First-principles data

## 4H-SiC (P63mc) at a substitutional Cd doping level of 7.6×10²⁰/cm³ (1.56% of C lattice sites), periodically repeated neutral dopants, h site coordinated by 4 Si, r2SCAN lattice constants of the pristine host, site symmetry 3m, no SOC
r2SCAN results
remark: not checked against measurements
calculated mean energy of the second-lowest minority-spin Cd p level in the gap (above the valence band edge): 2.44 eV
calculated bottom of the second-lowest minority-spin Cd p level in the gap (above the valence band edge): 2.18 eV
calculated top of the second-lowest minority-spin Cd p level in the gap (above the valence band edge): 2.66 eV
filling of the second-lowest minority-spin Cd p level in the gap: 0.0 %
share on Cd of the second-lowest minority-spin Cd p level in the gap: 28 %